{"formula": "ordered Sc0.125Al0.875N", "sg": "Cm", "case": "point defect Ag(i), ordered phase of the alloy", "xc": "r²SCAN", "remark": "the spin is unsure; a lower state may be missing", "number of unpaired electrons in the +3 charge state": 0.0, "number of unpaired electrons in the +2 charge state": 1, "number of unpaired electrons in the +1 charge state": 0.0, "number of unpaired electrons in the -1 charge state": 0.0, "on-site magnetic moment of Ag in the +2 charge state, integrated over the PAW sphere [μB]": 0.25}
{"formula": "gas-phase dissociation P(SiMe3)Cl2⁻ → PCl2 + SiMe3⁻", "xc": "ωB97M-V//ωB97X-D3(BJ)", "remark": "not checked against measurements", "ΔE_diss(0 K) [eV]": 3.26}
{"formula": "Ta2C", "sg": "P-3m1", "case": "point defect Zn(i)", "xc": "RPBE on r2SCAN geometries", "remark": "not checked against measurements", "dissolution energy of Zn, referenced to bulk Zn [eV]": 4.75}
{"formula": "ZnGaInO4", "sg": "P2/m", "case": "point defect Rh(Ga), Ga and Zn ordered in rows, charge -1, spin 1/2, about Cs symmetry, nucleus: Zn with 4 O at 1.95 to 1.99 Å, 3.14 Å from the atom with the most spin, mean of 2 alike", "xc": "HSE06", "remark": "the sign means little, as η is near 1", "CQ(⁶⁷Zn) [MHz]": 7.55, "nuclear quadrupole coupling asymmetry η": 0.93}
{"formula": "a-InZnO (In:Zn = 1:2)", "case": "Zn atom (bonded to 5 O; to 4 O without the defect; 3.86 Å from the defect) at an O vacancy (charge 0; the missing O was bonded to 2 In and 2 Zn; nearest metals Zn at 1.5 Å, Zn at 1.6 Å, In at 2.3 Å, In at 2.6 Å and Zn at 2.9 Å)", "xc": "HSE06 on r2SCAN geometries", "remark": "such values missed their lab check; a learned potential made the glass", "⁶⁷Zn NQCC (C_Q) [MHz]": -12.6}
{"formula": "low quartz (SiO2)", "case": "Cu(i)–Ga(Si) pair, charge -1, spin 1/2, about C1 symmetry, nucleus: Ga with 4 O at 1.77 to 1.85 Å, part of the defect, 2.82 Å from the atom with the most spin", "xc": "HSE06", "remark": "this charge is never the stable one", "⁶⁹Ga quadrupolar coupling constant CQ [MHz]": 26.3, "nuclear quadrupole coupling asymmetry η": 0.82, "local spin population from Voronoi analysis [electrons]": 0.002}
{"formula": "Ni2Al3", "sg": "P-3m1", "case": "I migration by the interstitial mechanism, at rest I takes a site of Al and pushes that atom out, at the highest saddle for diffusion in three dimensions, I next to 6 Ni and 8 Al", "xc": "r²SCAN", "shortest I-Ni interatomic distance [Å]": 2.57, "shortest I-Al interatomic distance [Å]": 2.58, "shortest distance from I to any Al site of the undistorted host lattice [Å]": 2.09}
{"formula": "ordered Hf0.5Zr0.5O2", "sg": "Pc", "case": "point defect Cr(Hf), polar orthorhombic phase, Hf and Zr in alternate (001) planes, charge -1, spin 3/2, about C1 symmetry, nucleus: O with 2 Zr at 2.08 to 2.21 Å, 1 Cr at 2.21 Å and 1 Hf at 2.24 Å, 2.21 Å from the atom with the most spin", "xc": "HSE06", "smallest-magnitude principal value of the ¹⁷O hyperfine tensor [MHz]": -1.32, "principal component of A(¹⁷O) with the second-largest magnitude [MHz]": -2.65, "oxygen-17 hyperfine interaction tensor eigenvalue farthest from zero [MHz]": -4.36, "core spin-polarisation contribution to A_iso(¹⁷O) [MHz]": 0.12}
{"formula": "tetragonal TiSrO3", "case": "point defect Ag(Ti), charge -1, spin 1, about C1 symmetry, nucleus: Ti with 6 O at 1.88 to 2.04 Å, 3.94 Å from the atom with the most spin", "xc": "DD-PBE0 on HSE06 geometries", "remark": "not checked against measurements; some of the distortion may be the host's own", "⁴⁷Ti quadrupolar coupling constant [MHz]": -19.2}
{"formula": "dissociation of adsorbed SiHCl3 into adsorbed SiCl3 and H on the Si-terminated C54-TiSi2(111) surface precovered with 1.7 C6H6/nm²", "case": "surface cell area 1.82 nm²", "xc": "r2SCAN+rVV10//rev-vdW-DF2", "remark": "the same calculation in rev-vdW-DF2 missed its lab check on clean surfaces' barriers; any barrier to entering the layer is left out; no saddle, as the path falls straight to the products", "highest energy on the proposed pathway, relative to the vapor-phase reactant [eV]": -0.45}
{"formula": "the product complex of the gas-phase protolysis WH2Cl4 + H2 → WH3Cl3 + HCl", "case": "singlet", "xc": "ωB97M-V//ωB97X-D3(BJ) (ωB97X-V for some structures)", "remark": "not checked against measurements", "H − H(separated reactants) at 298 K [kJ/mol]": 13.1}
{"formula": "Sn/Mg(0001) (single adatom)", "xc": "r2SCAN+rVV10", "nearest-neighbor Mg distance at the saddle point of the minimum-barrier hop [Å]": 2.85, "adatom z coordinate at the saddle point of the easiest hop, with the clean surface's topmost atom at z = 0 [Å]": 2.09, "magnitude of the adatom's Hirshfeld magnetic moment (spin only) at the easiest hop's transition state [μB]": 0.00}
{"formula": "amorphous ZrF4", "case": "reaction ZrH2* + F* + SiH4(g) → ZrH3* + SiH3F(g) at a top Zr atom (originally bonded to 6 F), 1.39 nm² surface cell", "xc": "ωB97M-V//r2SCAN+rVV10", "remark": "not checked against measurements; one site of one small amorphous model", "reaction energy of the ligand uptake step [eV]": 0.78}
{"formula": "amorphous InGaZnO_x (In/Ga/Zn molar ratio 5/1/3)", "case": "Zn atom (neighbours O at 1.98, 2.02 and 2.04 Å; H at 1.70 Å; nearest metal Zn at 2.92 Å; 1.7 Å from the defect) at an O vacancy holding one H (charge +1; as H on metal; the missing O was bonded to 2 In and 2 Zn; nearest metals In at 1.9 Å, Zn at 2.0 Å, Zn at 2.4 Å, In at 2.6 Å and Ga at 3.5 Å)", "xc": "LAK ΔSCF on r2SCAN geometries", "remark": "not checked against measurements; a learned potential made the glass; without the cell's charged background, about 0.2 eV higher per unit of positive charge", "ΔBE(Zn 2p) relative to the Zn mean in the defect-free film [eV]": 0.76}
{"formula": "gaseous MnEt(CO)4", "case": "name: tetracarbonyl(ethyl)manganese", "xc": "binary-encounter-Bethe (BEB) theory on G0W0 levels//ωB97X-D3(BJ)", "remark": "not checked against measurements", "maximum total electron-impact ionization cross section [Å²]": 22.2, "incident electron energy at maximum ionization cross section [eV]": 89}
{"formula": "EtOH adsorbed on bare Au(111)", "case": "coverage 0.86 per nm², intact", "xc": "r2SCAN+rVV10", "remark": "the real surface's reconstruction is left out", "surface preparation energy (distortion to the adsorption geometry) [eV]": 0.01, "adsorbate deformation energy [eV]": 0.01, "adsorbate-slab interaction energy, excluding deformation energies [eV]": -0.60, "ΔEc,nl on adsorption (nonlocal dispersion term) [eV]": -0.29}
{"formula": "Cu", "sg": "Fm-3m", "case": "cleavage through a sheet of In on Cu sites in the (100) plane, 3.92 In atoms/nm² (1 per 4 primitive surface cells), charge-neutral supercell, cleaved between atomic layers 1.79 Å apart", "xc": "r²SCAN", "remark": "not checked against measurements", "ideal work of separation to form two relaxed surfaces [J m-2]": 2.70}
{"formula": "a-GaZnO (Ga:Zn = 1:2)", "case": "O atom (bonded to 1 Ga and 2 Zn; 2.99 Å from the defect) at an O vacancy (charge +2; the missing O was bonded to 1 Ga and 2 Zn; nearest metals Zn at 2.4 Å, Ga at 2.4 Å, Zn at 3.0 Å, Zn at 3.2 Å and Zn at 3.5 Å)", "xc": "r²SCAN", "remark": "not checked against measurements; a learned potential made the glass; without the cell's charged background, about 0.2 eV higher per unit of positive charge; with the core hole its sign may differ", "initial-state O 1s core-level shift (CLS) from the mean O binding energy in the defect-free film [eV]": 0.50, "O 1s BE shift (initial state only, same atom, defective minus pristine) [eV]": 0.70}
{"formula": "wurtzite GaN", "sg": "P6_3mc", "case": "Be(Ga)–Al(Ga) pair, net magnetization 1 μB (q = 0), 0 μB (q = -1)", "xc": "DD-r2SCAN", "remark": "such values missed their lab check", "classical (Franck-Condon) emission energy for radiative electron capture at charge 0 [eV]": 1.73, "vertical optical ionization energy, hole to the valence band, initial charge state 0 [eV]": 1.96}
{"formula": "HfO2 on (001) germanium", "case": "Ge atom (bonded to 1 F at 1.82 Å and 3 Ge at 2.42 to 2.58 Å; bonded to the added F; 0.8 Å into the Ge from the interface) at a Ge dangling bond (backed by three Ge) with added F (charge 0; at the interface) in a stack", "xc": "HSE06 ΔSCF", "remark": "atoms' shifts narrowly missed their lab check; one small model of the interface", "Ge 2p core-level binding-energy shift ΔEB from the average peak position inside the pristine germanium [eV]": 0.79}
{"formula": "diamond cubic Si", "sg": "Fd-3m", "case": "Te on Si's site next to interstitial O, charge +1, spin 1/2, about Cs symmetry, nucleus: Si with 3 Si at 2.33 to 2.34 Å and 1 Te at 2.58 Å, 4.44 Å from the atom with the most spin", "xc": "HSE06", "remark": "probably depends on the cell's size", "local spin population from Voronoi analysis [electrons]": 0.068, "Ns↑ − Ns↓ in the atom's PAW sphere [electrons]": 0.001, "p-orbital spin population in the atom's PAW sphere [electrons]": 0.021, "d-projected spin magnetization within the atom's PAW sphere [electrons]": 0.001}
{"formula": "hydroxylated α-Al2O3(0001), with 15.3 bridging OH per nm²", "case": "band of the rock of CH2 bonded to C and Ru (mixed with the twist of CH2 bonded to C and Ru; the 2nd highest in wavenumber of 3 such; one mode per cell) at the reacting site after the step Ru(dmbd)(CO)3 → Ru(dmbd)(CO)2* + CO (dmbd = 2,3-dimethylbutadiene), 1.4 nm² cell", "xc": "r2SCAN+rVV10", "remark": "such values missed their lab check in r2SCAN+rVV10; the product may have lower forms", "harmonic vibrational wavenumber ν̃ [cm^-1]": 818}
{"formula": "(110) face of bare tantalum", "case": "ordered monolayer of the thiol C11H22S (R-SH → RS* + ½ H2, R = undec-10-enyl), 4.35 × 10¹⁴ molecules/cm², 1 per cell", "xc": "r2SCAN+rVV10 on rev-vdW-DF2 geometries", "remark": "this kind of calculation missed its lab check; such changes were mostly too negative", "ΔWF upon coating [eV]": -2.24}
{"formula": "Ni2Si", "sg": "Pnma", "case": "point defect Ag(Ni), lowest of the nonequivalent sites, elemental-reference or zero-vacancy-energy bounds for the rich limits, equilibrium with other compounds disregarded", "xc": "r²SCAN", "remark": "not checked against measurements", "heat of solution of bulk silver at the Ni-rich limit [eV]": 2.07, "heat of solution of bulk silver at the Si-rich limit [eV]": 1.28}